Computed values

* TiMo2Ga2 (P4/mbm), (100) facet, 10.0 Å film: r2SCAN N(E) within ~0.2 eV of EF 0.722 states/eV per atom
* Y2NO (R-3m): PBEsol N(E) within ~0.2 eV of EF 0.241 states/eV per atom, mean magnitude of the group velocity on the Fermi surface 7.990 10⁵ m/s, isotropic shear modulus μ (Hill approximation) 112.9 GPa, E_Hill 276.4 GPa, C11 319.4 GPa, C12 86.95 GPa
* Y3As2Bi (P-3m1): WC N(E) within ~0.2 eV of EF 0.203 states/eV per atom
* Au8Ag3Ga2 (Cmmm), (110) facet, 7.0 Å film: r2SCAN (remark: doubtful) N(E) within ~0.2 eV of EF 0.248 states/eV per atom
* RuIr5Ga4 (P4/mmm), (110) facet, 8.0 Å film: r2SCAN N(E) within ~0.2 eV of EF 0.575 states/eV per atom
* Zr3Ga3Al, (100) film, about 10 Å thick (on the ordered crystal's own axes), with In for the outermost Al: PBEsol N(E) within ~0.2 eV of EF 0.471 states/eV per atom
* YHf4Co5 (P4/mmm), (110) surface, 8.9 Å film: HSE12s N(E) within ~0.2 eV of EF 0.443 states/eV per atom, spin polarization near the Fermi level 14.49 %, largest atomic spin magnetic moment 1.849 Bohr magnetons
* LaCoNiAs2 (I-4m2): HSE06 N(E) within ~0.2 eV of EF 0.362 states/eV per atom, spin polarization near the Fermi level -9.05 %, largest atomic spin magnetic moment 1.773 Bohr magnetons
* CrNi5 (P-62m), (10-10) facet, 11.0 Å film: HISS N(E) within ~0.2 eV of EF 0.128 states/eV per atom, spin polarization near the Fermi level 2.49 %, largest atomic spin magnetic moment 3.467 Bohr magnetons
* Ba8Ca (I4/mmm): PBEsol N(E) within ~0.2 eV of EF 1.648 states/eV per atom
* Ru5Pt4 (I4/mmm), (001) surface, 7.6 Å film: r2SCAN+SOC (remark: doubtful) N(E) within ~0.2 eV of EF 1.101 states/eV per atom
* MgNbCo2, (110) film, about 11 Å thick, with In for the outermost Mg: LDA N(E) within ~0.2 eV of EF 0.846 states/eV per atom, largest atomic spin magnetic moment 0.000 Bohr magnetons
* BiAs3 (R-3m): WC N(E) within ~0.2 eV of EF 0.161 states/eV per atom
* Zr2MoGe2 (P4/mbm), (100) facet, 13.6 Å film: HISS+SOC N(E) within ~0.2 eV of EF 0.463 states/eV per atom
* Ag5Al2 (R-3m): N12 N(E) within ~0.2 eV of EF 0.276 states/eV per atom
* Mg3AuAg2 (P4/mmm): HSE06 N(E) within ~0.2 eV of EF 0.238 states/eV per atom
* Y2Ni2Sn, (100) film, about 7 Å thick (on the ordered crystal's own axes): PBEsol N(E) within ~0.2 eV of EF 0.743 states/eV per atom
* CrRu5Al4 (P4/mmm), (110) facet, 8.4 Å film: PBEsol N(E) within ~0.2 eV of EF 0.943 states/eV per atom, spin polarization near the Fermi level 12.27 %, largest atomic spin magnetic moment 1.353 Bohr magnetons
* Ag7Cu2 (C2/m): r2SCAN+SOC N(E) within ~0.2 eV of EF 0.260 states/eV per atom
* Ti2CoNi2Si4 (P3m1), (11-20) surface, 3.8 Å film: r2SCAN+rVV10 N(E) within ~0.2 eV of EF 0.688 states/eV per atom
* YbAu3 (Pmmn): PBEsol (remark: doubtful) N(E) within ~0.2 eV of EF 2.463 states/eV per atom
* Pd4Cu5 (I4/mmm), (100) facet, 8.0 Å film: r2SCAN N(E) within ~0.2 eV of EF 0.580 states/eV per atom
* Cu2GeSe2Te (Imm2), (100) facet, 6.1 Å film: PBEsol N(E) within ~0.2 eV of EF 0.510 states/eV per atom
* LaPdCuSn2 (P21/m), (010) facet, 6.7 Å film: r2SCAN N(E) within ~0.2 eV of EF 0.711 states/eV per atom
* UPt (Cmcm): r2SCAN N(E) within ~0.2 eV of EF 1.631 states/eV per atom, mean magnitude of the group velocity on the Fermi surface 1.930 10⁵ m/s, spin polarization near the Fermi level 52.51 %
* NiSi2 (nickel disilicide) (Fm-3m), (311) facet, 9.8 Å film: HSE06 N(E) within ~0.2 eV of EF 0.215 states/eV per atom
* Ga3NAsSb (Imm2), (010) facet, 7.8 Å film: MS-PBEl (remark: doubtful: the k-mesh, or the interpolation on it, may be too coarse) N(E) within ~0.2 eV of EF 0.152 states/eV per atom
* PtIn2 (I4/mcm), (101) facet, 10.6 Å film: r2SCAN (remark: doubtful) N(E) within ~0.2 eV of EF 0.444 states/eV per atom
* AuGa (Pnma), (110) surface, 7.8 Å film: SG4 (remark: doubtful) N(E) within ~0.2 eV of EF 0.301 states/eV per atom
* Ti2TaNbC3 (R3m), (11-20) facet, 7.7 Å film: r2SCAN N(E) within ~0.2 eV of EF 0.483 states/eV per atom
* Tm (thulium), (001) film, about 8 Å thick: LDA (VWN) (remark: doubtful) N(E) within ~0.2 eV of EF 15.87 states/eV per atom, spin polarization near the Fermi level -96.09 %, largest atomic spin magnetic moment 1.134 Bohr magnetons
* Hf2Mo3Ge4 (P21/c), (010) facet, 10.2 Å film: r2SCAN+D3(BJ) N(E) within ~0.2 eV of EF 0.504 states/eV per atom